Calculated properties

According to HSE06 on r2SCAN geometries, a Zn atom (bonded to 4 O; 3.11 Å from the defect) at an O vacancy (charge +2; the missing O was bonded to 2 In, 1 Ga and 1 Zn; nearest metals Zn at 2.5 Å, In at 2.5 Å, Ga at 2.7 Å, In at 2.8 Å and Zn at 3.1 Å) in amorphous form of InGaZnO₄ (remark: such values missed their lab check; a learned potential made the glass) has a zinc-67 quadrupolar coupling C_Q of 23.7 MHz.